With DFT-HSE06, we obtain for Zn on the In site (Zn_In) in monoclinic indium gallium zinc oxide (P2/m, monoclinic) (cation-ordered model, 6-fold O-coordinated In site, mean neighbour distance 2.19 Å, spin moment 1 μB at charge 0 and 0 μB at charge -1, higher-energy local minimum at charge -1) (remark: from an extrapolated curve; such barriers missed their lab check, and real ones can be far lower) an electron capture barrier from Marcus theory (initial charge state 0) of 1.45 eV, a classical barrier to hole trapping by the defect in charge state -1, from configuration-coordinate curves of 0.00 eV and an E_b (Marcus), hole capture, q = -1 of 0.00 eV.